First-principles data

Calculations on a neutral Pd vacancy (site 3 of 4) in CaZr2Pd9 [P4/mmm] (24-atom cell, from the pure elements) with r²SCAN yield a formation enthalpy of 2.10 eV.

With PET-OMat-S (machine-learned potential), we obtain for the point defect Sb_P[0] in ordered AlP0.2As0.4Sb0.4 [#160] (pure-element reservoirs, 70-atom supercell) a formation enthalpy of 0.64 eV.

With HSE06, we obtain for the point defect V_Ti[0] (site 1 of 3) in HfTi5Ga6 [#71] (pure-element reservoirs, 36-atom supercell) (remark: doubtful: it includes the strain energy of another functional's geometry) a formation enthalpy of 2.00 eV.

Calculations on a neutral Ti-on-Sr antisite in cubic SrTiO3 [Pm-3m] (40-atom cell, from the pure elements) with r²SCAN+D3(BJ)-ATM (remark: doubtful: the cell's symmetry or starting geometry may have kept it from a lower structure) yield a formation enthalpy of 4.62 eV.

Calculations on the point defect V_Au[0] in Ba4Rh2AuZn [#187] (pure-element reservoirs, 32-atom supercell) with BEEF-vdW (remark: doubtful: it includes the strain energy of another functional's geometry) yield a formation enthalpy of 0.81 eV.

Calculations on the point defect V_Nb[0] in Ti2NbGe2 [#127] (pure-element reservoirs, 40-atom supercell) with PBEsol yield a formation enthalpy of 3.10 eV.

Calculations on the point defect La_i[0] in La2AgAl7 [#115] (pure-element reservoirs, 30-atom supercell) with HSE06 (remark: doubtful: it includes the strain energy of another functional's geometry) yield a formation enthalpy of 3.93 eV.

With SevenNet-0 (machine-learned potential), we obtain for the point defect Ga_i[0] in NaBaGaF6 [#149] (pure-element reservoirs, 27-atom supercell) a formation enthalpy of 1.66 eV.

With SevenNet-l3i5 (machine-learned potential), we obtain for the point defect V_Ba[0] in Ba2PbB6O12 [#148] (pure-element reservoirs, 42-atom supercell) a formation enthalpy of 7.86 eV.

Calculations on the point defect Sb_Te[0] (next to 2 Bi and 4 Sb) in BiSb5Se6Te3 [#1] (pure-element reservoirs, 30-atom supercell) with r²SCAN+D3(BJ) yield a formation enthalpy of 1.02 eV.

With MS-PBEl, we obtain for the point defect V_Al[0] in CuAl2Se4 [#111] (pure-element reservoirs, 28-atom supercell) (remark: doubtful: it includes the strain energy of another functional's geometry) a formation enthalpy of 3.15 eV.

Calculations on a neutral Ne interstitial in La12AlSn3 [P4/mmm] (32-atom cell, from the pure elements) with OFR2 (remark: doubtful: it includes the strain energy of another functional's geometry) yield a formation enthalpy of 2.57 eV.

Calculations on the point defect V_Cr[0] (site 3 of 3) in Nb4WCr3N4 [#99] (pure-element reservoirs, 48-atom supercell) with r²SCAN+rVV10 yield a formation enthalpy of 2.83 eV.

Calculations on the point defect Xe_i[0] in HfMoO4 [#141] (pure-element reservoirs, 24-atom supercell) with r²SCAN (remark: doubtful) yield a formation enthalpy of 12.01 eV.

With PET-OMat-S (machine-learned potential), we obtain for the point defect S_i[0] in BeCdSSe [#156] (pure-element reservoirs, 36-atom supercell) a formation enthalpy of -0.15 eV.

With PBEsol, we obtain for the point defect V_F[0] (5-fold site) in Rb2CrF5 [#123] (pure-element reservoirs, 32-atom supercell) a formation enthalpy of 5.00 eV.